{"formula": "Sc3Ni2Zn3", "sg": "P-62m", "xc": "r²SCAN", "shear modulus G [GPa]": 32, "Young modulus [GPa]": 86}
{"formula": "K2Zn(SO4)2·6H2O", "sg": "P21/c", "xc": "r²SCAN+U+rVV10", "shear modulus G [GPa]": 12, "Young modulus [GPa]": 32}